Computed values

Q: What does GGA-PBEsol give for rhombohedral YNiO3 [R-3c, #167]?
A: The net magnetic moment μ is 0.06 Bohr magnetons per atom.

Q: What does GGA-PBE give for tetragonal Mn2SiO4 [I-42m, #121] (remark: not the ground state)?
A: The net magnetic moment μ is 1.43 Bohr magnetons per atom.

Task: estimate the GGA-PBE result for monoclinic NaScMn4As4 [C2/m, #12] (-1% (010) biaxial strain).
Answer: net magnetic moment μ 0.74 Bohr magnetons per atom

Q: What does r²SCAN give for tetragonal Fe3Pd4Pt [I4/mmm, #139] (lattice parameters set to Fe3Co4Pt values)?
A: The net magnetic moment μ is 1.38 Bohr magnetons per atom.

Task: estimate the GGA-PBEsol result for FeCoPdAu [Pmmm] (+1.5% shear strain between [001] and [100]).
Answer: net magnetic moment μ 1.27 Bohr magnetons per atom

Q: What does GGA-PBEsol give for orthorhombic Fe3PtNi8 [Pmmm, #47] (+3% (001) biaxial strain)?
A: The net magnetic moment μ is 1.15 Bohr magnetons per atom.

Task: estimate the GGA-PBEsol result for a sheet of VPtS2Se2.
Answer: net magnetic moment μ 0.19 Bohr magnetons per atom

Task: estimate the GGA-PBE result for monoclinic Fe3Co2Pd5 [C2/m, #12] (under biaxial strain of +1.6% in the (100) plane, other dimensions fixed).
Answer: net magnetic moment μ 1.46 Bohr magnetons per atom